DFT results

Crystal & Case & Functional & Remark & Fermi contact coupling A$_{iso}$ of ¹⁷O [MHz] & Oxygen-17 principal hyperfine parameter A of smallest magnitude [MHz] & ¹⁷O HFC tensor principal value of intermediate magnitude [MHz] & Largest-magnitude principal value of the ¹⁷O hyperfine tensor [MHz] \\
\hline
a-InGaO (In:Ga = 1:5) & O atom (neighbours Ga at 1.87 Å (which has 3 O), In at 2.13 Å (5 O), Ga at 2.15 Å (5 O), In at 2.23 Å (5 O); 3.27 Å from the defect) at an O vacancy holding one H (charge 0; as H on metal; the missing O was bonded to 1 In and 2 Ga; nearest metals Ga at 1.7 Å, In at 1.9 Å, Ga at 2.3 Å, Ga at 3.3 Å and In at 3.4 Å) & DFT (r2SCAN) & not checked against measurements; a learned potential made the glass; this form is never the stable one in HSE06 & -78.0 & -66.0 & -66.0 & -103 \\
amorphous In-Ga-Zn-O (In:Ga:Zn = 1:4:1) & O atom (neighbours Ga at 1.82 Å (which has 5 O), Zn at 1.90 Å (4 O), In at 2.12 Å (6 O); 4.23 Å from the defect) at an O vacancy holding one H (charge 0; as H on metal; the missing O was bonded to 3 Ga and 1 Zn; nearest metals Ga at 1.7 Å, Ga at 1.9 Å, Ga at 2.5 Å, Zn at 2.7 Å and Ga at 3.6 Å) & LAK on r2SCAN geometries & not checked against measurements; a learned potential made the glass; it may ionize in a larger cell; this form is never the stable one in HSE06 & -86.0 & -76.0 & -76.0 & -105 \\
amorphous In-Ga-Zn-O (In:Ga:Zn = 2:3:1) & O atom (neighbours Ga at 1.89 Å (which has 5 O), Zn at 1.99 Å (5 O), In at 2.07 Å (3 O); 2.92 Å from the defect) at an O vacancy holding one H (charge 0; as H on metal; the missing O was bonded to 1 In and 2 Ga; nearest metals Ga at 1.8 Å, Ga at 2.0 Å, In at 2.5 Å, In at 2.6 Å and Ga at 3.5 Å) & DFT (r2SCAN) & not checked against measurements; a learned potential made the glass; it may ionize in a larger cell; this form is never the stable one in HSE06 & -60.3 & -53.5 & -54.3 & -73.1 \\
amorphous Ga2O3 & O atom (neighbours Ga at 1.86 Å (which has 4 O), Ga at 1.91 Å (4 O), Ga at 2.06 Å (4 O); 5.71 Å from the defect) at an O vacancy holding one H (charge 0; as H on metal; the missing O was bonded to 3 Ga; nearest metals Ga at 1.5 Å, Ga at 2.0 Å, Ga at 3.0 Å, Ga at 3.2 Å and Ga at 3.3 Å) & DFT (r2SCAN) & not checked against measurements; a learned potential made the glass; this form is never the stable one in HSE06 & -189 & -175 & -176 & -214 \\
a-InGaZnO$_{4}$ (cooling rate 270 K/ps) & O atom (neighbours Ga at 1.84 Å (which has 4 O), Ga at 1.91 Å (4 O), Zn at 2.00 Å (4 O); 3.77 Å from the defect) at an O vacancy holding one H (charge 0; as H on metal; the missing O was bonded to 1 In, 1 Ga and 1 Zn; nearest metals Ga at 1.3 Å, Zn at 2.2 Å, In at 2.3 Å, In at 3.1 Å and Ga at 3.5 Å) & DFT (r2SCAN) & not checked against measurements; a learned potential made the glass; it may ionize in a larger cell; this form is never the stable one in HSE06 & -44.7 & -39.0 & -39.0 & -56.1 \\
amorphous In-Ga-Zn-O (In:Ga:Zn = 1:1:4) & O atom (neighbours Zn at 1.96 Å (which has 4 O), In at 2.06 Å (3 O), In at 2.06 Å (4 O); 4.24 Å from the defect) at an O vacancy holding one H (charge 0; as H on metal; the missing O was bonded to 1 Ga and 2 Zn; nearest metals Ga at 1.9 Å, Zn at 2.0 Å, Zn at 2.3 Å, In at 2.8 Å and Zn at 3.5 Å) & LAK on r2SCAN geometries & not checked against measurements; a learned potential made the glass; it may ionize in a larger cell; this form is never the stable one in HSE06 & -66.0 & -49.0 & -49.0 & -101 \\